Computed values

wurtzite ZnO, Mg_Zn-Ag_Zn complex, charge 0, spin 1/2, about C1 symmetry, nucleus: Zn with 4 O at 1.96 to 1.99 Å, 3.06 Å from the atom with the most spin
functional: DD-PBE0 on HSE06 geometries
quadrupole coupling eQVzz/h of ⁶⁷Zn: 6.91 MHz
net spin on the atom (in its Voronoi cell): 0.004 electrons